First-principles data

In2GaP2As [Cm], neutral P vacancy (site 1 of 4), 36-atom cell by GGA-PBEsol (remark: doubtful: it relaxed to a cell whose proportions differ from the given one's by over 8%) → net spin moment of the cell 0.122 μB, largest spin moment on one atom 0.018 μB
RbCl2F [P4/mmm], neutral Cl vacancy defect (VCl), 32 atoms/cell by r²SCAN → net spin moment of the cell 1 μB
MnCoPt6 [P4/mmm], neutral Co-on-Pt antisite (next to 4 Co and 8 Pt), 32-atom cell by r²SCAN (remark: not the ground state; doubtful) → net spin moment of the cell 34.49 μB
MgAl2O4 [Cmcm], O-site P (PO) (next to 2 Al and 2 Mg), substitution level 1/40 by vdW-DF-cx → net spin moment of the cell 1 μB, largest spin moment on one atom 0.345 μB
Gd2BiO2 [I4/mmm], Ta substituting for Gd, 10% Ta by HSE06 → net spin moment of the cell 63.12 μB, largest spin moment on one atom 6.931 μB
In3Ga2Al2P7 [R3m], neutral Ga vacancy defect (VGa) (site 1 of 2), 42 atoms/cell by r2SCAN+D3(BJ)-ATM (remark: doubtful: the moment doesn't fit the electron count, so bands are partly filled on this k-mesh) → net spin moment of the cell 0.556 μB, largest spin moment on one atom 0.054 μB
Zr2TiGeO8 [P2], Ge-site Sb (SbGe), substitution level 1/4 by GGA-PBEsol → net spin moment of the cell 1 μB, largest spin moment on one atom 0.142 μB
Sr2MnPt7P3 [F222], P-site S (SP) (4-fold site), substitution level 1/6 by HSE06 → net spin moment of the cell 10.55 μB, largest spin moment on one atom 4.505 μB
ZnWO4 [P2/c], Fe substituting for Zn, 1 in 4 by WC → net spin moment of the cell 4 μB, largest spin moment on one atom 3.615 μB
Zn6S5Se [P31m], neutral Zn vacancy defect (VZn) (site 2 of 3), 36 atoms/cell by EV93 (remark: doubtful: the moment doesn't fit the electron count, so bands are partly filled on this k-mesh) → net spin moment of the cell 1.425 μB, largest spin moment on one atom 0.273 μB
tetragonal BaO2 [I4/mmm], Al substituting for O, 1 in 32 by SCAN+rVV10 → net spin moment of the cell 0.998 μB, largest spin moment on one atom 0.096 μB
CrPd14Ga [P4/mmm], neutral B interstitial, 32-atom cell by r²SCAN (remark: doubtful) → net spin moment of the cell 6.052 μB
Ca4IrO6 [R-3c], Ir-site Ga (GaIr), substitution level 1/4 by r²SCAN → net spin moment of the cell 4 μB, largest spin moment on one atom 0.716 μB
Cd3InGaO6 [R3m], O-site N (NO) (site 5 of 6), N doping level: 16.7% by rev-vdW-DF2 → net spin moment of the cell 1 μB
Mn3Pt [Pm-3m], Mn-site Ru (RuMn), Ru doping level: 8.33% by r²SCAN (remark: doubtful: the cells may be in different spin or electronic states, so their differences needn't come from the stated change) → net spin moment of the cell 36.04 μB
Pt3In7 [Im-3m], Pt-site Mn (MnPt), substitution level 1/12 by r2SCAN+rVV10 (remark: doubtful) → net spin moment of the cell 3.435 μB
In3AlN2P2 [Amm2], neutral P vacancy defect (VP), 32 atoms/cell by r2SCAN+D3(BJ) → net spin moment of the cell 0.934 μB, largest spin moment on one atom 0.073 μB
Ca2Nb2O7 [Fd-3m], Rh substituting for Nb, 1 in 8 by r2SCAN+D3(BJ) → net spin moment of the cell 2 μB, largest spin moment on one atom 0.829 μB
Nb4MoSSe9 [R3m], Se-site Sb (SbSe) (site 8 of 9), Sb doping level: 3.7% by rVV10 (remark: doubtful) → net spin moment of the cell 2.178 μB
CaAl2O4 [P21/m], Ca-site Ce (CeCa), substitution level 1/4 by DD-PBE0 → net spin moment of the cell 2 μB, largest spin moment on one atom 1.277 μB
LiYB4H16 [P-42m], neutral interstitial H (H_i), 44 atoms/cell by HLE16 → net spin moment of the cell 1 μB, largest spin moment on one atom 0.415 μB
Sr2Ag2NiO2Se2 [I4/mmm], neutral interstitial Sr (Sr_i), 36 atoms/cell by HSE06 (remark: doubtful: the run may have ended in a false, metastable or unconverged electronic or spin state) → net spin moment of the cell 2 μB, largest spin moment on one atom 1.180 μB
zinc-blende ZnTe, Zn-site Re (ReZn), substitution level 1/16 by WC → net spin moment of the cell 0.999 μB, largest spin moment on one atom 0.741 μB
YCu2O4 [I41/a], Y-site Lu (LuY), substitution level 1/4 by HISS → net spin moment of the cell 4 μB, largest spin moment on one atom 0.723 μB
SrCaSSe [R3m], neutral Sr vacancy, 28-atom cell by LMBJ → net spin moment of the cell 2 μB, largest spin moment on one atom 0.361 μB
ZnSiO3 [R32], neutral Si vacancy, 40-atom cell by GGA-PBEsol (remark: doubtful: the moment doesn't fit the electron count, so bands are partly filled on this k-mesh) → net spin moment of the cell 1.848 μB, largest spin moment on one atom 0.218 μB
Nb3MnS6 [P6322], Mn-site Cr (CrMn), substitution level 1/4 by HSE06 → net spin moment of the cell 16.84 μB, largest spin moment on one atom 4.412 μB
Ba2ZrTiO6 [Fm-3m], Ti-site vanadium, substitution level 1/4 by r2SCAN+rVV10 → net spin moment of the cell 1 μB, largest spin moment on one atom 0.841 μB
CoS [P-3m1], Co-site Bi (BiCo), substitution level 1/18 by r²SCAN (remark: doubtful: two programs disagree under PBEsol) → net spin moment of the cell 28.3 μB
CaWO4 [C2/c], W-site Ta (TaW), substitution level 1/4 by PBEsol+SOC → net spin moment of the cell 0.995 μB, largest spin moment on one atom 0.125 μB, largest orbital moment on one atom, in size 0.005 μB
Na5WNO4 [Cmc21], N-site C (CN), substitution level 1/4 by r2SCAN+D3(BJ) → net spin moment of the cell 1 μB, largest spin moment on one atom 0.403 μB
ilmenite LiNbO3, Li-site Co (CoLi), Co doping level: 25% by optB86b-vdW → net spin moment of the cell 2 μB, largest spin moment on one atom 1.955 μB